DFT results

Calculations on Zr₃Ru₃Ge₂B in P6̄2m with r²SCAN yield a mean interband ε2 from 800 to 2500 nm of 23. Calculations on Co(SH)S in P2₁/m with r²SCAN+SOC yield a valence spin splitting of 0.00 meV, a valence spin splitting coefficient α of 0.00 eV Å, a conduction spin splitting of 0.00 meV and a conduction spin splitting coefficient α of 0.00 eV Å. With r²SCAN, we obtain for Ca₂Au₄ZnSi₃ in P4̄m2 a field gradient Vzz (Ca) of 0.95 ×10²¹ V/m², a field gradient's asymmetry (Ca) of 0.44, a quadrupole coupling size (Ca) of 0.938 MHz, a highest NQR line (Ca) of 0.197 MHz, a field gradient Vzz (Zn) of -0.39 ×10²¹ V/m² and a field gradient's asymmetry (Zn) of 0.00. Calculations on Pb8Zr5Ti3O24 in Pm with r²SCAN yield a mean Bader basin volume (Pb) of 20.8 Å³, a mean Bader basin volume (Zr) of 10.1 Å³, a mean Bader basin volume (Ti) of 7.2 Å³ and a mean Bader basin volume (O) of 13.3 Å³.